DFT results

α-quartz SiO₂, S substituting for O (S_O), defect charge 0, C1 point symmetry by RPBE at r2SCAN's lattice -> mean separation of the defect's sulfur atom from 2 neighbouring silicon atoms 2.081 Å